Computed values

WFe$_4$CoAl$_4$ (No. 129)
functional: r²SCAN
net moment: 0.00 μB/atom

Cu2AlBS4 (P-42m)
functional: HSE06
net moment: 0.00 μB/atom